DFT results

Within r2SCAN+rVV10 shifted to the HSE06 gap, Cu1 Ge1 O3 (C2/m, monoclinic) is found to have an absorption threshold for vertical transitions at α = 1 μm⁻¹ of 4.12 eV, a computed E$_{onset}$ − E$_g$ of 0.18 eV, an absorption threshold for vertical transitions at α = 10 μm⁻¹ of 4.28 eV, a coefficient of direct absorption for 589 nm light of 0.00 per μm and an ideal solar cell efficiency η (thickness L = 0.5 μm, direct absorption) of 0.0 %. H2 O4 Tb1 Tm1 (Pm, monoclinic) was studied in r2SCAN shifted to the HSE06 gap (remark: 4f levels left out), where its absorption threshold for vertical transitions at α = 1 μm⁻¹ equals 6.18 eV, its computed E$_{onset}$ − E$_g$ equals 0.52 eV, its absorption threshold for vertical transitions at α = 10 μm⁻¹ equals 6.61 eV, its coefficient of direct absorption for 589 nm light equals 0.00 per μm and its ideal solar cell efficiency η (thickness L = 0.5 μm, direct absorption) equals 0.0 %. Within r2SCAN+rVV10 shifted to the HSE06 gap, AlSnBrCl4 (C2/m) is found to have an absorption threshold for vertical transitions at α = 1 μm⁻¹ of 4.28 eV, a computed E$_{onset}$ − E$_g$ of 0.05 eV, an absorption threshold for vertical transitions at α = 10 μm⁻¹ of 4.33 eV, a coefficient of direct absorption for 589 nm light of 0.00 per μm and an ideal solar cell efficiency η (thickness L = 0.5 μm, direct absorption) of 0.0 %. Within r2SCAN shifted to the HSE06 gap, Nb3AsP6O24 (R3) is found to have an absorption threshold for vertical transitions at α = 1 μm⁻¹ of 3.21 eV, a computed E$_{onset}$ − E$_g$ of 0.04 eV, an absorption threshold for vertical transitions at α = 10 μm⁻¹ of 3.83 eV, a coefficient of direct absorption for 589 nm light of 0.00 per μm and an ideal solar cell efficiency η (thickness L = 0.5 μm, direct absorption) of 2.6 %. C$_{17}$H$_{21}$NO (P$\bar{1}$, triclinic) was studied in r2SCAN+rVV10 shifted to the HSE06 gap, where its absorption threshold for vertical transitions at α = 1 μm⁻¹ equals 4.20 eV, its computed E$_{onset}$ − E$_g$ equals 0.01 eV, its absorption threshold for vertical transitions at α = 10 μm⁻¹ equals 4.25 eV, its coefficient of direct absorption for 589 nm light equals 0.00 per μm and its ideal solar cell efficiency η (thickness L = 0.5 μm, direct absorption) equals 0.0 %. Within r2SCAN shifted to the HSE06 gap, La3As2O7Cl (P42/mnm) is found to have an absorption threshold for vertical transitions at α = 1 μm⁻¹ of 4.81 eV, a computed E$_{onset}$ − E$_g$ of 0.47 eV, an absorption threshold for vertical transitions at α = 10 μm⁻¹ of 5.04 eV, a coefficient of direct absorption for 589 nm light of 0.00 per μm and an ideal solar cell efficiency η (thickness L = 0.5 μm, direct absorption) of 0.0 %.